Calculated properties

According to r2SCAN+rVV10, Cs2LaBiS4 in R-3m, rhombohedral has an E_f of -1.6 eV per atom.
According to GGA-PBE, La3Au3Sb4 in I-43d, cubic has an E_f of -1.0 eV per atom.
At the r²SCAN level, Hf2RuAu2 in I4/mmm, tetragonal shows an E_f of -0.6 eV per atom.
At the r²SCAN level, AmCrB4 in Cmmm, orthorhombic shows an E_f of -0.5 eV per atom.
At the r2SCAN+U level, alpha-V2O5 in Pmmn, orthorhombic shows an E_f of -2.3 eV per atom. Measurements on it find a formation enthalpy of -1552 kJ/mol (298 K).
According to r²SCAN, SbBO4 in I-4, tetragonal has an E_f of -1.7 eV per atom.
According to GGA-PBE, RbMoF3 in I4/mmm, tetragonal has an E_f of -1.9 eV per atom.
At the r2SCAN+U level, BaLaNiCoO6 in R-3 shows an E_f of -2.2 eV per atom.
According to r²SCAN, β-NbH has an E_f of -0.3 eV per atom.
At the r²SCAN level, Gd2Cr2C3 in C2/m, monoclinic shows an E_f of -0.3 eV per atom.
According to r2SCAN+rVV10, K3BiBr3Cl3 in Pc, monoclinic has an E_f of -1.7 eV per atom.
According to r²SCAN, NbBi in P4/nmm, tetragonal has an E_f of 0.0 eV per atom.
At the GGA-PBE level, LiBH4 in R3m shows an E_f of -0.3 eV per atom. Experiment gives LiBH4 (Pnma) a formation enthalpy of -44.6 kcal/mol (single crystal, 298 K).
At the r²SCAN level, TiV2Ni4Pt3 in Cm, monoclinic shows an E_f of -0.5 eV per atom.
At the GGA-PBE level, Pt3Cu3Al2 in Pn-3m shows an E_f of -0.5 eV per atom.
At the r²SCAN level, Y2Te3 in Fddd, orthorhombic shows an E_f of -1.7 eV per atom.
At the r²SCAN level, RhHg in Pm-3m, cubic shows an E_f of 0.1 eV per atom.
According to GGA-PBE, Mg4RhAu in I4/mcm, tetragonal has an E_f of -0.4 eV per atom.
According to r2SCAN+rVV10, Cs2InGaCl6 in Fm-3m has an E_f of -1.8 eV per atom.
At the r2SCAN+rVV10 level, CaTm2O4 in Fd-3m shows an E_f of -3.8 eV per atom.
According to r²SCAN, Sr5Cd3 in I4/mcm has an E_f of -0.3 eV per atom.
At the GGA-PBE level, PbI2 in Pa-3, cubic shows an E_f of -0.6 eV per atom. Experimentally, PbI2 (P-3m1) has a formation enthalpy of -175.48 kJ/mol (298 K).
At the r²SCAN level, C14 Laves phase ZrRe2 shows an E_f of -0.4 eV per atom.
According to r²SCAN, MgMnIrSn in F-43m, cubic has an E_f of -0.3 eV per atom.
At the r2SCAN+rVV10 level, TlNiCl3 in P6_3/mmc, hexagonal shows an E_f of -1.2 eV per atom.
At the r2SCAN+rVV10 level, NbSiBr8 in C2/m shows an E_f of -0.9 eV per atom.
According to r²SCAN, LiScO2 in I4_1/amd, tetragonal has an E_f of -3.3 eV per atom.
At the r²SCAN level, CaAg3Si2 in P6/mmm, hexagonal shows an E_f of 0.0 eV per atom.
At the r²SCAN level, LiSrAs in P2_13, cubic shows an E_f of -1.1 eV per atom.
According to r²SCAN, LiSmOs in P4/nmm, tetragonal (spin-unpolarized) has an E_f of 0.1 eV per atom.
At the GGA-PBE level, Cs2TeO3 in P321 shows an E_f of -1.5 eV per atom.
According to GGA-PBE, YTa3Os2B4 in Pmmm, orthorhombic has an E_f of -0.6 eV per atom.